Cs2NaYCl6 (space group Fm-3m) by PBEsol -> ρ 3.241 g/cc, average distance from each atom to its closest neighbor 2.848 Å, lattice constant a 10.66 Å, avg. NN distance at the Na site (6 neighbors) 2.725 Å; vs experiment: a = 10.732 Å (elpasolite (cubic K2NaAlF6 type), powder X-ray diffraction)
AlGaO3 (space group R32, rhombohedral), -1.2% (11-20) biaxial strain by MACE-MPA-0 (machine-learned potential) -> average volume per atom 9 Å3/atom
TaNbRu2 (space group P4mm), +3% biaxial strain in the (110) plane by r2SCAN -> average volume per atom 16 Å3/atom
In2O6SrTi (space group R32, rhombohedral) by BLYP -> average volume per atom 15 Å3/atom
Ru4RhCo3 (space group Pmm2) by PBEsol -> lattice constant a 2.635 Å, b-axis length 4.114 Å, c lattice constant 9.024 Å, ρ 11.61 g/cc, average distance from each atom to its closest neighbor 2.542 Å, smallest first-neighbour distance of cobalt 2.520 Å
ZnSc2O4 (space group Fd-3m) by rigid-ion Morse (force field) (remark: without LO-TO splitting) -> highest-frequency Γ mode without LO–TO splitting 742 cm^-1
C3NbTa2 (space group Immm, orthorhombic), constrained to the Ta2VC3 lattice by PBEsol -> average distance from each atom to its closest neighbor 2.170 Å, avg. NN distance at the Nb site (6 neighbors) 2.186 Å
Mn3NRh (space group Pm-3m, cubic) by PET-OMat-S (machine-learned potential) -> longitudinal acoustic velocity (polycrystalline average) 5.198 km/s, isotropic aggregate VS 2.500 km/s, Debye characteristic temperature from elastic data 366.4 K